## Si₃CGe₂ [Cm], P_{C} center (site 1 of 2), 1 in 6
MACE-MPA-0 (machine-learned potential) results
ΔE_sub: -1.2 eV

## α-quartz SiO2 [P3121], Ge substituting for Si, 1 in 9
DFT-LDA results
remark: doubtful: it includes the strain energy of another functional's geometry
ΔE_sub: 3.7 eV

## Hf₂GeSiO₈ [I4̄], Zr_{Hf} center (site 1 of 2), 1 in 4
AM05 results
remark: doubtful: it includes the strain energy of another functional's geometry
ΔE_sub: 0.3 eV

## Mg₂GeSiN₄ [Pc], C_{N} center (site 3 of 4), 1 in 16
MACE-MPA-0 (machine-learned potential) results
ΔE_sub: 3.2 eV

## Si4CGe3 [Amm2], S substituting for C, 1 in 4
DFT (PBE) results
ΔE_sub: -2.9 eV

## Si2N2O [Cmc21], C substituting for N, 1 in 12
MACE-MPA-0 (machine-learned potential) results
ΔE_sub: 2.8 eV

## AsI3, Cd substituting for As in a sheet, 1 in 8
DFT (PBEsol) results
ΔE_sub: 0.0 eV

## 1T-PtSe2 [P-3m1], I substituting for Se, 1 in 18
PET-OMat-S (machine-learned potential) results
remark: doubtful: it includes the strain energy of another functional's geometry
ΔE_sub: 0.7 eV

## MoSiC₂ [P4̄m2], Al_{Mo} center, 1 in 8
PET-OMat-S (machine-learned potential) results
ΔE_sub: -1.8 eV

## Al₃PSb₂ [I4̄m2], Se_{P} center, 1 in 5
SCAN results
remark: doubtful: it includes the strain energy of another functional's geometry
ΔE_sub: 0.6 eV

## Na2LiF3 [P-3m1], Mn substituting for Li, 1 in 4
PW91 results
remark: doubtful: it includes the strain energy of another functional's geometry
ΔE_sub: 4.6 eV

## zinc-blende mercuric telluride, Sb_{Te} center, 1 in 16
PET-MAD-S 1.6 (machine-learned potential) results
ΔE_sub: 1.0 eV

## TiZrCN [R3m], P_{C} center, 1 in 7
DFT (PBEsol) results
ΔE_sub: 0.9 eV

## FeCoPtNi [Pmmm], Ag_{Co} center, 1 in 8
DFT (PBE) results
remark: doubtful: it includes the strain energy of another functional's geometry
ΔE_sub: 0.9 eV

## KLaTi₂O₆ [Cm], Hf_{Ti} center (site 2 of 2), 1 in 6
AM05 results
remark: doubtful: it includes the strain energy of another functional's geometry
ΔE_sub: -1.0 eV

## InGaAl₃As₅ [R3m], Zn_{In} center, 1 in 4
PET-OMat-S (machine-learned potential) results
ΔE_sub: 0.0 eV